First-principles data

r2SCAN predicts that an O atom (bonded to 2 Ga and 1 Zn; 2.98 Å from the defect) at an O vacancy holding one H (charge -1; as H on metal; the missing O was bonded to 2 Ga and 1 Zn; nearest metals Zn at 1.7 Å, Ga at 1.7 Å, Ga at 2.9 Å, Ga at 3.5 Å and In at 3.8 Å) in amorphous InGaZnO4 of low density (4.75 g/cm³) (remark: such values missed their lab check; a learned potential made the glass; metals trap two of the electrons, and in HSE06 such forms are almost never as stable as charge +1) has a ¹⁷O QCC (C_Q) of 6.06 MHz and an asymmetry parameter of the nuclear quadrupole interaction of 0.31. r²SCAN + Landauer transport gives interstitial F at the Σ3 (111)[1-10] symmetric tilt grain boundary in CsCl-type RuAl (1.62 solute atoms per nm²) (remark: this method missed its lab check on pure metals' clean boundaries; may not be converged) an excess specific resistance relative to the clean boundary of -0.22 fΩ m², a specific resistance (resistance × area) of 1.29 fΩ m², an average electron reflection coefficient of 64.1 % and a Landauer conductance per unit area of 0.4988 ×10¹⁵ S/m².